DFT results

tetragonal As1 B4 P2 Sb1 (space group P-4m2, tetragonal) was studied in rev-vdW-DF2, where its theoretical direct gap Eg,dir equals 0.899 eV. Within r²SCAN, monoclinic Ge5 Si1 Sn4 (space group Cm, monoclinic) is found to have a theoretical bandgap of 0.00 eV. tetragonal Ca1 P2 Pd1 Rh1 (space group I-4m2, tetragonal) was studied in r²SCAN, where its density of electronic states g(E) within roughly 0.2 eV on either side of the Fermi level equals 0.482 states/eV per atom, its unscreened plasma energy averaged over polarisation directions equals 3.886 eV, its bare in-plane plasma frequency ωp,ab equals 2.906 eV, its Drude ħω_p (c-axis component) equals 5.332 eV, its direction-averaged ρλ equals 18.29 10⁻¹⁶ Ω m² and its basal-plane ρλ equals 29.31 10⁻¹⁶ Ω m². Within LDA, cubic Co1 Sn1 Ta1 (space group F-43m, cubic) (in the unit cell of VCoSn) is found to have a lowest zone-centre optic mode frequency (negative when imaginary) of 219.9 cm-1.